First-principles data

a-InGaZnO4 (low density, 5.24 g/cc), O atom (bonded to 2 Ga and 1 Zn; 3.43 Å from the defect) at interstitial H (charge -1; as a hydroxyl; nearest metals Ga at 2.4 Å, Zn at 2.5 Å, Ga at 2.6 Å, Zn at 2.6 Å and Zn at 3.0 Å) by DFT-r2SCAN (remark: not checked against measurements; a learned potential made the glass; metals trap two of the electrons, and in HSE06 such forms are almost never as stable as charge +1; includes a lasting rearrangement of the glass; without the cell's charged background, about 0.2 eV higher per unit of positive charge; with the core hole its sign may differ) → O 1s XPS binding energy shift (initial-state approximation) referenced to the mean of all O sites in the defect-free film -0.58 eV, O 1s BE shift (initial state only, same atom, defective minus pristine) 0.03 eV
amorphous In-Ga-Zn oxide (In:Ga:Zn = 2:1:2), O atom (bonded to 2 In and 1 Zn; 3.64 Å from the defect) at an O vacancy holding two H (charge 0; as two H on metals; the missing O was bonded to 3 In and 1 Ga; nearest metals Ga at 1.9 Å, In at 2.3 Å, In at 2.6 Å, In at 2.6 Å and Ga at 3.3 Å) by LAK on r2SCAN geometries (remark: such values missed their lab check; a learned potential made the glass) → ¹⁷O quadrupolar coupling constant C_Q 4.93 MHz
the gas-phase dissociative ionization e⁻ + GaCl2(OH) → GaCl2 + OH⁺ + 2 e⁻ by r2SCAN-D4//ωB97X-D3(BJ) (remark: not checked against measurements) → thermochemical threshold at 0 K 17.07 eV
the gas-phase dissociation VCl3(SMe) → VCl2(SMe) + Cl by PBE0-D3(BJ)//ωB97X-D3(BJ) (remark: not checked against measurements) → energy required to break the bond at T = 0 K 3.30 eV